Calculated properties

InGaZnO4 in a low-density amorphous state at 5.53 g/cm³, O atom (bonded to 2 In, 1 Ga and 1 Zn; 3.57 Å from the defect) at an O vacancy (charge 0; the missing O was bonded to 2 In and 2 Ga; nearest metals Ga at 1.7 Å, In at 1.8 Å, In at 2.4 Å, Ga at 2.5 Å and In at 3.3 Å) by r²SCAN (remark: such values missed their lab check; a learned potential made the glass) => quadrupole coupling C_Q of ¹⁷O 3.74 MHz, field-gradient asymmetry η 0.26